Simulation summary

| Formula | Case | Functional | Remark | E_seg relative to a substitutional site in bulk NiSi (negative if bound) [eV] |
|---|---|---|---|---|
| Ni-site P at the (111) twin boundary in NiSi (MnP structure type) | solute on the Ni site 0.6 Å away from the interface plane, boundary area of 1.14 nm² per solute atom | r²SCAN | not checked against measurements | -1.25 |